At the MACE-MPA-0 (machine-learned potential) level, KNa4CuO2Se (P4/mmm, #123) shows a bulk modulus B of 32 GPa.

At the r2SCAN+SOC level, ZrTaC (C2/m, #12) shows a mean atomic volume of 15.4 A^3/atom.

According to TASK, LuHfSbO6 (P312, #149) has an electron effective mass m* of 0.56 m_0.

According to SevenNet-l3i5 (machine-learned potential), KNdTe2 (R-3m, #166) has a ΔEf of -1.44 eV per atom.

At the r2SCAN-L level, Fe3Ir (Pm-3n, #223) shows a D(E) averaged from about 0.2 eV below to about 0.2 eV above EF of 0.574 states/eV per atom, a DOS spin polarization near EF of 23.24 % and a largest single-site spin moment (m_max) of 2.773 μB.

At the GGA-PBEsol level, BaHfP2 (R-3m, #166) shows a D(E) averaged from about 0.2 eV below to about 0.2 eV above EF of 0.192 states/eV per atom and a mean carrier speed at the Fermi energy of 5.635 10⁵ m/s.

According to r2SCAN+D3(BJ)-ATM, MgZnSc4O8 (R3m) has a harmonic mean of the directional hole effective masses of 2.925 m_0.

At the HSE06 hybrid DFT level, ZrTi2N (Cmmm, #65) shows a ΔEf of -1.10 eV per atom.

According to GGA-PBEsol, MgZrIrGa (F-43m, #216) (remark: doubtful) has a static εr of 36.4.

At the r2SCAN meta-GGA level, PbCd2S3 (Imm2, #44) (ε_[001] = +1.5%, uniaxial) shows a calculated bandgap of 2.06 eV.

At the GGA-PBEsol level, Cd5SSe3Te (R3m, #160) shows a c44 of 12.94 GPa, a Poisson's ratio (Hill) of 0.364, a longitudinal sound speed in the polycrystalline material of 3.557 km/s, a vt (polycrystal) of 1.643 km/s and a ΘD (elastic) of 180.3 K.

At the rSCAN level, HfRhBi (F-43m) shows a ΔEf of -0.74 eV per atom.